* Al4Cu7Ga [P-1], neutral Ga on the Al site (Ga_Al) (next to 4 Al and 8 Cu), calculated in a cell of 24 atoms: HISS density of states within about 0.4 eV of the Fermi level 0.172 states/eV per atom
* Fe4LaO12Sr3 [Im-3m], neutral Sr vacancy (V_Sr), calculated in a cell of 40 atoms: DFT-r2SCAN density of states within about 0.4 eV of the Fermi level 0.165 states/eV per atom, largest spin moment on one atom 3.297 μB
* Co [Fm-3m], substitutional W (W_Co), 1 of 27 replaced: DFT-PBEsol density of states within about 0.4 eV of the Fermi level 1.196 states/eV per atom, spin polarisation near the Fermi level -53.73 %, largest spin moment on one atom 1.672 μB
* Mo3Zn [Pm-3n], Al on the Zn site (Al_Zn), 1 of 8 replaced: HSE12s density of states within about 0.4 eV of the Fermi level 0.486 states/eV per atom
* CrB-type SiZr: vdW-DF2 density of states within about 0.4 eV of the Fermi level 0.351 states/eV per atom
* Mg3PtPd2 [P4/mmm]: DFT-r2SCAN density of states within about 0.4 eV of the Fermi level 0.261 states/eV per atom
* L12-ordered Au3Cu: SCAN+rVV10 density of states within about 0.4 eV of the Fermi level 0.288 states/eV per atom
* Hf4N5Sc [R-3m]: DFT-PBEsol density of states within about 0.4 eV of the Fermi level 0.262 states/eV per atom